Simulation summary

TaTi₃Si₃Ge [Pmm2], under biaxial strain of -2.4% in the (001) plane | PBEsol | density of states N(E) averaged over approximately E_F ± 0.2 eV: 0.550 states/eV per atom | strain energy per atom: 8.595 meV per atom | mean in-plane normal stress in the tension-positive convention: -3.998 GPa